Simulation summary

Q: What does LAK on r2SCAN geometries give for an O atom (bonded to 2 Ga and 2 Zn; 2.38 Å from the defect) at an O vacancy holding two H (charge +2; as one H on metal and a hydroxyl; the missing O was bonded to 2 Ga and 2 Zn; nearest metals Ga at 1.7 Å, Ga at 2.3 Å, Zn at 2.4 Å, Zn at 2.5 Å and Ga at 3.5 Å) in amorphous Ga-Zn-O with Ga:Zn = 2:1 (remark: such values missed their lab check; a learned potential made the glass)?
A: The oxygen-17 quadrupolar coupling C_Q is -3.53 MHz.